SnGe₅N₈ [F-43m] by DFT-PBEsol => atomic volume 11 Å³ per atom
AgInAl2O4 [P-6m2] by N12 => formation enthalpy -2.0 eV per atom
SnGe₄S₅ [Immm] by PET-MAD-S 1.6 (machine-learned potential) => min. optical phonon freq. at Γ (imag. as negative) -153.1 cm-1
KLi₂LaBr₆ [R3] by MGGAC (remark: doubtful) => directionally averaged hole effective mass (harmonic mean) 3.629 m0
PdIr₂Si₂ [P-3m1] by DFT (r2SCAN) => density of states within about 0.2 eV of the Fermi energy 0.520 states/eV per atom, elastic stiffness coefficient c11 311.1 GPa, elastic stiffness coefficient c12 213.8 GPa, elastic stiffness coefficient c13 177.0 GPa, elastic stiffness coefficient c33 196.5 GPa, elastic stiffness coefficient c44 17.29 GPa
InGaTeS [R3m], Cm ordering, 100% unlike pairs by rev-vdW-DF2 => directionally averaged hole effective mass (harmonic mean) 0.248 m0, E_rel (reference: Pm ordering, 100% unlike pairs) -17.25 meV/atom
SnNbMoS₆ [P3m1] by r²SCAN+rVV10 => formation enthalpy -0.8 eV per atom
K₅AgAs₂ [R-3m], at the lattice parameters of Rb₅AgAs₂ by DFT-PBEsol => effective mass of electrons 0.16 m0
C₂H₇N₃O₂ [P-1], under 4 GPa by PET-OMAD-S+D3(BJ) (machine-learned potential) (remark: without LO-TO splitting) => highest Γ-point phonon frequency 3134 cm-1
BaMg₃O₄ [Cmmm] by DFT-PBEsol => formation enthalpy -2.4 eV per atom
Y₂Mo₂O₇ [Fd-3m], under 10 GPa by hybrid DFT (HSE06) => largest single-site spin moment (m_max) 1.786 μ_B
C6H13ClN2 [Cmc21] by rev-vdW-DF2 => effective mass of electrons 1.19 m0